Simulation summary

isolated slab with 6 metal-atom layers built from bulk P42/nmc Hf0.5Zr0.5O2 in the (110) orientation, indexed on a 3.6 × 3.6 × 5.2 Å cell, Hf and Zr in alternate planes, with 4 H2O taken up on each face per 26 Å² cell
functional: LDA on r2SCAN+rVV10 geometries
remark: not checked against measurements
energy measured from the monoclinic (P21/c) bulk and a reservoir of free H2O at 0 K: -431.2 meV per cation
energy of the parent bulk crystal relative to the bulk monoclinic (P21/c) phase: 84.7 meV per cation

free-standing ZrO2 slab (parent phase: monoclinic P21/c, orientation: (001), cation layers: 2), with 2 H2O taken up on each face per 27 Å² cell
functional: PBEsol on r2SCAN+rVV10 geometries
remark: not checked against measurements
energy measured from the monoclinic (P21/c) bulk and a reservoir of free H2O at 0 K: -113.5 meV per cation

a free-standing (-111) film of 5 cation layers cut from monoclinic (P21/c) HfO2, with 4 H2O taken up on each face per 44 Å² cell
functional: r2SCAN on r2SCAN+rVV10 geometries
remark: not checked against measurements
energy measured from the monoclinic (P21/c) bulk and a reservoir of free H2O at 0 K: -115.5 meV per cation